First-principles data

We ran LDA (VWN) on Cu₃Sn (#194) and found that its near-Fermi-level density of states (DOS, window half-width ≈ 0.2 eV) is 0.255 states/eV per atom.
When HfTiC (#160) (+0.5% biaxial strain in the (10-10) plane) is calculated with PBEsol, the near-Fermi-level density of states (DOS, window half-width ≈ 0.2 eV) is 0.586 states/eV per atom, the Fermi-surface average of vF is 3.212 10⁵ m/s, the strain energy is 0.459 meV per atom and the ⟨σ∥⟩ (tension positive) is 1.449 GPa.
When theta-TaN (#187) (+3% biaxial strain in the (0001) plane) is calculated with r2SCAN, the near-Fermi-level density of states (DOS, window half-width ≈ 0.2 eV) is 0.032 states/eV per atom, the strain energy is 46.98 meV per atom and the ⟨σ∥⟩ (tension positive) is 22.15 GPa.
We ran AM05 on HfZrTiN3 (P3m1) (+1.6% uniaxial strain along [11-20]) and found that its near-Fermi-level density of states (DOS, window half-width ≈ 0.2 eV) is 0.339 states/eV per atom.
When TaW₂Mo₂C₅ (#156) (at 1.5 GPa) is calculated with PBE, the near-Fermi-level density of states (DOS, window half-width ≈ 0.2 eV) is 0.285 states/eV per atom.
When TaP (#187) (on the lattice of MoP) is calculated with r2SCAN, the near-Fermi-level density of states (DOS, window half-width ≈ 0.2 eV) is 0.153 states/eV per atom.
When Ti₃W₃Ir₂ (#25) is calculated with PBEsol, the near-Fermi-level density of states (DOS, window half-width ≈ 0.2 eV) is 0.616 states/eV per atom.
We ran LDA on TaRuCoAl (#99) and found that its near-Fermi-level density of states (DOS, window half-width ≈ 0.2 eV) is 0.570 states/eV per atom and its Fermi-surface average of vF is 3.333 10⁵ m/s.
When ZrGeSi (F222) (on the lattice of TiGeSi) is calculated with r2SCAN, the near-Fermi-level density of states (DOS, window half-width ≈ 0.2 eV) is 0.280 states/eV per atom.
When TaNbS₃Se (#156) (-0.8% biaxial strain in the (0001) plane) is calculated with revTPSS, the near-Fermi-level density of states (DOS, window half-width ≈ 0.2 eV) is 0.807 states/eV per atom.
When TaHf3N4 (R-3m) (at 1.5 GPa) is calculated with PBE, the near-Fermi-level density of states (DOS, window half-width ≈ 0.2 eV) is 0.338 states/eV per atom.
When TiHfCN (#123) is calculated with r2SCAN, the near-Fermi-level density of states (DOS, window half-width ≈ 0.2 eV) is 0.295 states/eV per atom and the Fermi-surface average of vF is 6.747 10⁵ m/s.
We ran SCAN on SiGe (#194) (remark: doubtful) and found that its near-Fermi-level density of states (DOS, window half-width ≈ 0.2 eV) is 0.326 states/eV per atom.
When TaNbCN (P63mc) is calculated with vdW-DF-C09, the near-Fermi-level density of states (DOS, window half-width ≈ 0.2 eV) is 0.306 states/eV per atom.
We ran PBE on Hf₃ZrN₄ (#166) and found that its near-Fermi-level density of states (DOS, window half-width ≈ 0.2 eV) is 0.296 states/eV per atom.
We ran LDA on CoRu3Si4 (Pm) (on the lattice of CoNi3Si4) and found that its near-Fermi-level density of states (DOS, window half-width ≈ 0.2 eV) is 0.649 states/eV per atom.
When CdCu₃S₃Se (#38) is calculated with PBE, the near-Fermi-level density of states (DOS, window half-width ≈ 0.2 eV) is 0.804 states/eV per atom, the modulus of rigidity (Hill average) is 14.32 GPa, the Young's modulus (Voigt–Reuss–Hill average) is 40.11 GPa, the VRH Poisson's ratio is 0.401, the longitudinal acoustic velocity (polycrystalline average) is 4.195 km s⁻¹ and the vt (polycrystal) is 1.708 km s⁻¹.
We ran PBE on ScTaSbP (#187) (+1.2% uniaxial strain along [1-100]) and found that its near-Fermi-level density of states (DOS, window half-width ≈ 0.2 eV) is 0.396 states/eV per atom.
We ran LDA on Sn₅Si₃ (#1) (-1.6% biaxial strain in the (001) plane) and found that its near-Fermi-level density of states (DOS, window half-width ≈ 0.2 eV) is 0.159 states/eV per atom, its strain energy is 5.806 meV per atom and its ⟨σ∥⟩ (tension positive) is -1.019 GPa.
When an isolated sheet of MoVS₃Te (-1.2% biaxial strain in its plane) is calculated with PBEsol, the near-Fermi-level density of states (DOS, window half-width ≈ 0.2 eV) is 0.729 states/eV per atom, the largest atomic spin magnetic moment is 0.000 μ_B, the strain energy is 2.948 meV per atom and the average in-plane stress (tensile positive) is -1.185 N/m.
We ran r2SCAN+rVV10 on PdCuSn₈ (#21) and found that its near-Fermi-level density of states (DOS, window half-width ≈ 0.2 eV) is 0.381 states/eV per atom.
When TiNi2Sb (P63/mmc) is calculated with LDA, the near-Fermi-level density of states (DOS, window half-width ≈ 0.2 eV) is 0.733 states/eV per atom.
When Si3CGe2 (P3m1) (at 2 GPa) is calculated with LDA, the near-Fermi-level density of states (DOS, window half-width ≈ 0.2 eV) is 0.142 states/eV per atom.
We ran PBEsol on HfTaSi (#46) and found that its near-Fermi-level density of states (DOS, window half-width ≈ 0.2 eV) is 0.529 states/eV per atom.